HSE06 on r²SCAN geometries gives an In atom (neighbours O at 2.15, 2.18, 2.18, 2.26 and 2.30 Å; H at 1.89 Å; nearest metal Ga at 3.02 Å; 1.89 Å from the defect) at interstitial H (charge -1; as H on metal; nearest metals In at 1.9 Å, In at 1.9 Å, Ga at 2.8 Å, Ga at 2.8 Å and Zn at 3.2 Å) in amorphous InGaZnO₄ (remark: such values missed their lab check, which had only other elements; a learned potential made the glass; usually not the lowest form at this charge; includes a lasting rearrangement of the glass) a quadrupole coupling C_Q of ¹¹⁵In of 118 MHz and a field-gradient asymmetry η of 0.10.
LAK on r²SCAN geometries gives an In atom (bonded to 4 O; 3.56 Å from the defect) at an O vacancy holding one H (charge -1; as H on metal; the missing O was bonded to 3 In and 1 Ga; nearest metals In at 1.7 Å, Ga at 2.2 Å, In at 2.2 Å, Ga at 2.5 Å and Ga at 3.5 Å) in In-Ga-O in the amorphous phase (In:Ga at. ratio 2:1) (remark: such values missed their lab check, which had only other elements; a learned potential made the glass; metals trap two of the electrons, and in HSE06 such forms are almost never as stable as charge +1) a quadrupole coupling C_Q of ¹¹⁵In of 92 MHz.
DFT (r2SCAN) predicts that an In atom (bonded to 5 O; 3.61 Å from the defect) at an O vacancy holding one H (charge +1; as H on metal; the missing O was bonded to 3 In and 1 Zn; nearest metals Zn at 2.0 Å, In at 2.2 Å, In at 2.5 Å, In at 2.5 Å and In at 3.6 Å) in non-crystalline In–Ga–Zn oxide with [In]:[Ga]:[Zn] = 3:1:2 (remark: such values missed their lab check, which had only other elements; a learned potential made the glass) has a quadrupole coupling C_Q of ¹¹⁵In of -402 MHz and a field-gradient asymmetry η of 0.71.
HSE06 on r²SCAN geometries gives an In atom (bonded to 6 O; 3.54 Å from the defect) at interstitial H (charge -1; as H on metal; nearest metals Ga at 1.6 Å, Ga at 2.0 Å, Ga at 2.8 Å, In at 3.2 Å and In at 3.2 Å) in In-Ga-O in the amorphous phase (In:Ga at. ratio 1:1) (remark: such values missed their lab check, which had only other elements; a learned potential made the glass; usually not the lowest form at this charge) a quadrupole coupling C_Q of ¹¹⁵In of -164 MHz.
r²SCAN with semicore states predicts that an In atom (bonded to 6 O at 2.10 to 2.37 Å) in amorphous In-Ga-Zn oxide (In:Ga:Zn = 5:1:6) (defect-free, quenched sample 1) (remark: such values missed their lab check, which had only other elements; a learned potential made the glass) has a quadrupole coupling C_Q of ¹¹⁵In of -166 MHz.
LAK on r²SCAN geometries gives an In atom (bonded to 6 O; 3.67 Å from the defect) at an O vacancy holding one H (charge -1; as H on metal; the missing O was bonded to 3 In and 1 Ga; nearest metals Ga at 1.7 Å, In at 2.4 Å, In at 2.6 Å, In at 2.9 Å and In at 3.4 Å) in non-crystalline In–Ga–Zn oxide with [In]:[Ga]:[Zn] = 3:1:1 (remark: such values missed their lab check, which had only other elements; a learned potential made the glass; it may ionize in a larger cell; metals trap two of the electrons, and in HSE06 such forms are almost never as stable as charge +1; includes a lasting rearrangement of the glass) a quadrupole coupling C_Q of ¹¹⁵In of 154 MHz.
HSE06 on r²SCAN geometries predicts that an In atom (bonded to 6 O; 3.86 Å from the defect) at interstitial H (charge -1; as a hydroxyl; nearest metals Zn at 2.3 Å, Ga at 2.5 Å, Zn at 2.6 Å, In at 2.8 Å and Zn at 2.9 Å) in non-crystalline In–Ga–Zn oxide with [In]:[Ga]:[Zn] = 4:2:3 (remark: such values missed their lab check, which had only other elements; a learned potential made the glass; it may ionize in a larger cell; metals trap two of the electrons, and in HSE06 such forms are almost never as stable as charge +1; includes a lasting rearrangement of the glass) has a quadrupole coupling C_Q of ¹¹⁵In of -182 MHz.
DFT (r2SCAN) gives an In atom (bonded to 5 O; 2.62 Å from the defect) at an O vacancy holding two H (charge +2; as one H on metal and a hydroxyl; the missing O was bonded to 1 In and 3 Zn; nearest metals Zn at 1.9 Å, Zn at 2.2 Å, In at 2.3 Å, Zn at 2.8 Å and Zn at 3.1 Å) in amorphous In-Zn oxide (In:Zn = 1:5) (remark: such values missed their lab check, which had only other elements; a learned potential made the glass) a quadrupole coupling C_Q of ¹¹⁵In of 198 MHz and a field-gradient asymmetry η of 0.63.
HSE06 on r²SCAN geometries gives an In atom (bonded to 4 O; to 5 O without the defect; 2.31 Å from the defect) at an O vacancy holding one H (charge +1; as H on metal; the missing O was bonded to 3 In; nearest metals In at 1.8 Å, In at 2.2 Å, In at 2.3 Å, In at 3.2 Å and In at 3.6 Å) in non-crystalline In–Ga–Zn oxide with [In]:[Ga]:[Zn] = 10:1:1 (remark: such values missed their lab check, which had only other elements; a learned potential made the glass) a quadrupole coupling C_Q of ¹¹⁵In of -310 MHz.
HSE06 on r²SCAN geometries gives an In atom (bonded to 4 O; to 5 O without the defect; 2.66 Å from the defect) at an O vacancy (charge 0; the missing O was bonded to 4 In; nearest metals In at 1.9 Å, In at 2.2 Å, In at 2.6 Å, In at 2.7 Å and Zn at 3.2 Å) in non-crystalline In–Ga–Zn oxide with [In]:[Ga]:[Zn] = 2:1:1 (remark: such values missed their lab check, which had only other elements; a learned potential made the glass) a quadrupole coupling C_Q of ¹¹⁵In of -251 MHz.
r²SCAN with semicore states predicts that an In atom (bonded to 6 O at 2.13 to 2.27 Å) (the lower in coupling of 2 such) in amorphous In-Ga-Zn oxide (In:Ga:Zn = 5:1:3) (defect-free, quenched sample 2) (remark: such values missed their lab check, which had only other elements; a learned potential made the glass) has a quadrupole coupling C_Q of ¹¹⁵In of -162 MHz.
DFT (r2SCAN) predicts that an In atom (bonded to 5 O; to 6 O without the defect; 2.60 Å from the defect) at an O vacancy holding two H (charge +2; as one H on metal and a hydroxyl; the missing O was bonded to 2 In, 1 Ga and 1 Zn; nearest metals Zn at 1.9 Å, In at 2.2 Å, Ga at 2.4 Å, In at 2.6 Å and Zn at 3.2 Å) in non-crystalline In–Ga–Zn oxide with [In]:[Ga]:[Zn] = 2:1:2 (remark: such values missed their lab check, which had only other elements; a learned potential made the glass) has a quadrupole coupling C_Q of ¹¹⁵In of -181 MHz and a field-gradient asymmetry η of 0.49.
LAK on r²SCAN geometries predicts that an In atom (neighbours O at 2.03, 2.11, 2.15, 2.27, 2.44 and 2.52 Å; nearest metal Zn at 3.27 Å; 2.04 Å from the defect) at an O vacancy (charge +2; the missing O was bonded to 3 In and 2 Zn; nearest metals In at 2.0 Å, In at 2.4 Å, Zn at 2.5 Å, Zn at 2.7 Å and In at 2.7 Å) in In-Zn-O in the amorphous phase (In:Zn at. ratio 1:1) (remark: such values missed their lab check, which had only other elements; a learned potential made the glass) has a quadrupole coupling C_Q of ¹¹⁵In of -334 MHz and a field-gradient asymmetry η of 0.59.
DFT (r2SCAN) gives an In atom (bonded to 5 O at 2.04 to 2.24 Å) in amorphous In-Ga-Zn oxide (In:Ga:Zn = 3:2:1) (defect-free, quenched sample 2) (remark: such values missed their lab check, which had only other elements; a learned potential made the glass) a quadrupole coupling C_Q of ¹¹⁵In of -256 MHz and a field-gradient asymmetry η of 0.52.
DFT (r2SCAN) gives an In atom (bonded to 5 O; 3.17 Å from the defect) at interstitial H (charge -1; as H on metal; nearest metals In at 1.7 Å, In at 3.1 Å, In at 3.2 Å, Ga at 3.4 Å and Ga at 3.5 Å) in non-crystalline In–Ga–Zn oxide with [In]:[Ga]:[Zn] = 2:2:1 (remark: such values missed their lab check, which had only other elements; a learned potential made the glass; usually not the lowest form at this charge; includes a lasting rearrangement of the glass) a quadrupole coupling C_Q of ¹¹⁵In of -233 MHz and a field-gradient asymmetry η of 0.53.
LAK on r²SCAN geometries predicts that an In atom (with a share of the trapped electrons; neighbours O at 2.14, 2.15 and 2.26 Å; nearest metal Zn at 2.53 Å; 2.33 Å from the defect) at an O vacancy holding one H (charge -1; as H on metal; the missing O was bonded to 1 In, 1 Ga and 2 Zn; nearest metals Zn at 2.1 Å, In at 2.3 Å, Zn at 2.3 Å, Ga at 2.5 Å and Ga at 3.4 Å) in non-crystalline In–Ga–Zn oxide with [In]:[Ga]:[Zn] = 1:1:2 (remark: such values missed their lab check, which had only other elements; a learned potential made the glass; metals trap two of the electrons, and in HSE06 such forms are almost never as stable as charge +1; includes a lasting rearrangement of the glass) has a quadrupole coupling C_Q of ¹¹⁵In of -335 MHz and a field-gradient asymmetry η of 0.41.
HSE06 on r²SCAN geometries gives an In atom (bonded to 6 O; to 5 O without the defect; 3.38 Å from the defect) at an O vacancy holding one H (charge +1; as H on metal; the missing O was bonded to 3 In and 1 Ga; nearest metals Ga at 1.7 Å, In at 2.2 Å, In at 2.5 Å, Ga at 3.3 Å and In at 3.4 Å) in In-Ga-O in the amorphous phase (In:Ga at. ratio 3:1) (remark: such values missed their lab check, which had only other elements; a learned potential made the glass) a quadrupole coupling C_Q of ¹¹⁵In of -257 MHz.
r²SCAN with semicore states predicts that an In atom (bonded to 6 O at 2.11 to 2.40 Å) in amorphous In-Ga-Zn oxide (In:Ga:Zn = 1:1:4) (defect-free, quenched sample 3) (remark: such values missed their lab check, which had only other elements; a learned potential made the glass) has a quadrupole coupling C_Q of ¹¹⁵In of 257 MHz.
DFT (r2SCAN) predicts that an In atom (bonded to 6 O; 2.68 Å from the defect) at interstitial H (charge +1; as a hydroxyl; nearest metals Ga at 2.4 Å, In at 2.6 Å, In at 2.7 Å, In at 2.9 Å and In at 3.0 Å) in non-crystalline In–Ga–Zn oxide with [In]:[Ga]:[Zn] = 1:2:1 (remark: such values missed their lab check, which had only other elements; a learned potential made the glass) has a quadrupole coupling C_Q of ¹¹⁵In of -132 MHz and a field-gradient asymmetry η of 0.86.
LAK on r²SCAN geometries gives an In atom (bonded to 5 O; to 6 O without the defect; 2.31 Å from the defect) at an O vacancy (charge 0; the missing O was bonded to 3 In and 1 Zn; nearest metals Zn at 1.9 Å, In at 2.0 Å, In at 2.1 Å, In at 2.3 Å and In at 3.7 Å) in non-crystalline In–Ga–Zn oxide with [In]:[Ga]:[Zn] = 4:1:1 (remark: such values missed their lab check, which had only other elements; a learned potential made the glass; it may ionize in a larger cell) a quadrupole coupling C_Q of ¹¹⁵In of -185 MHz.